DFT results

- monoclinic HfO2 (P21/c), Sn on Hf's site, neutral: r²SCAN distance of the tin atom from its nominal lattice position 0.06 Å
- diamond cubic Si, point defect Sn_Si, electrically neutral: r²SCAN distance of the tin atom from its nominal lattice position 0.00 Å
- zinc-blende BP (F-43m), Sn on B's site, charge +1: r²SCAN distance of the tin atom from its nominal lattice position 0.00 Å
- zinc blende GaAs, point defect Sn_As, q = -1: r²SCAN distance of the tin atom from its nominal lattice position 0.00 Å